Simulation summary

| Crystal | Symmetry | Case | Theory | Remark | Surface formation energy [J/m²] |
|---|---|---|---|---|---|
| pyrochlore-type tungstia(210) | - | - | r2SCAN meta-GGA | - | 0.57 |
| Li₂ZnAl₂(CN₂)₅(100) | C222₁, orthorhombic | - | r2SCAN meta-GGA | - | 0.59 |
| potassium iridium oxide KIrO₂ | R3̄m, rhombohedral | (101̄7) surface | r2SCAN meta-GGA | - | 1.00 |
| stannite Ag₂ZnSiSe₄(001) | I4̄2m, tetragonal | - | r2SCAN meta-GGA | may be polar | 1.02 |
| ottemannite ditin trisulfide(001) | - | - | r2SCAN+rVV10 | - | 0.22 |
| chalcopyrite BeSnAs2 | I-42d | (001) surface | r2SCAN meta-GGA | - | 0.93 |
| Tl2MgNiAl10F36 | P-1 | (011) surface | r2SCAN meta-GGA | - | 0.90 |
| CaNd3Sc4Te8 | P63mc | (10-10) surface | r2SCAN meta-GGA | - | 0.58 |
| AgTe3 | Im-3m | (321) surface | r2SCAN+rVV10 | - | 0.43 |
| technetium nitride Tc₃N | P6₃/mmc, hexagonal | (0001) surface | r2SCAN meta-GGA | - | 1.32 |
| Cu₃TeSe₂(130) | Imm2, orthorhombic | - | r2SCAN meta-GGA | - | 0.33 |
| V2CH2 | P-3m1 | (0001) surface | DFT (PBEsol) | - | 1.22 |